Calculated properties

compound & space group & system & theory & remark & formation energy from the elements [eV atom⁻¹] \\
\hline
Ba2ZrTiO6 & P4/mmm & - & SCAN & doubtful: it includes the strain energy of another functional's geometry & -3.6 \\
orthorhombic TiHf₂Si₆ & C222 & - & PET-OMAD-S (machine-learned potential) & - & -0.6 \\
In2Ga2AlSb5 & R3m & - & rev-vdW-DF2 & doubtful: it includes the strain energy of another functional's geometry & -0.1 \\
cubic PtCoSi & F4̄3m & - & DFT-PBE & - & -0.5 \\
ZrTa2C3 & Cmcm & - & DFT-PBEsol & - & -0.8 \\
Li3Mg3Ag2 & Amm2 & - & DFT-PBEsol & - & -0.2 \\
hexagonal BaFe₉P₅ & P6₃/mmc & - & DFT-PBE & - & -0.5 \\
cubic MnRuNiGe & F4̄3m & - & MACE-MPA-0 (machine-learned potential) & - & -0.2 \\
hexagonal Mg₆BSi₂ & P6̄2m & - & DFT-r2SCAN & - & 0.0 \\
Sn₂W₂MoS₁₀ & - & 2D form & PET-MAD-S 1.6 (machine-learned potential) & - & -0.5 \\
In2Ag3Ge2 & C2/m & - & PET-OMat-S (machine-learned potential) & doubtful & 0.1 \\
Hf2Ag & Cmmm & - & PET-OMat-S (machine-learned potential) & - & 0.1 \\